Calculated properties

compound & system & theory & remark & smallest bond length between Cl of the adsorbate and Ni of the surface [Å] & smallest bond length between Si of the adsorbate and Ni of the surface [Å] & r_max(Cl–Si), adsorbate-internal bonds [Å] \\
\hline
SiCl2 adsorbed on Ni-terminated δ-Ni2Si(100) (axes b < a < c) precovered with 5.7 SiCl per nm² & 1.05 nm² cell & rev-vdW-DF2 & the layer rearranges into a higher form than its reference, and a lower one may exist & 2.31 & 2.19 & 2.20 \\